Simulation summary

We ran r2SCAN on an indium-on-magnesium substitution (site 2 of 3) in tetragonal BaMg6Ag2 (P4/mmm) (x_In = 4.17%) and found that its density of states within about 0.4 eV of the Fermi level is 0.465 states/eV per atom.
When a neutral gallium antisite on the phosphorus site (site 1 of 6) in rhombohedral Ga7P6As (R3m) (pure-element reservoirs, 42-atom supercell) is calculated with LDA (remark: doubtful: it includes the strain energy of another functional's geometry), the defect formation energy is 2.4 eV.
We ran HSE06+D3 on a nanosheet of rhombohedral Cu2TeBr6 (R-3) (1 ML) and found that its ionization energy is 6.8 eV.
We ran r2SCAN on a potassium-on-barium substitution in hexagonal BaPtBi (P-6m2) (1 in every 8 substituted) and found that its substitution energy is 1.9 eV.